Calculated properties

PBEsol predicts that sodium potassium indium fluoride (Na2KInF6) [No. 225] has an electron effective mass of 0.60 electron masses.